Si2GeSn (P3m1), Sb substituting for Sn (site 2 of 2), 1 in 8 / DFT-PBE / substitutional energy 0.46 eV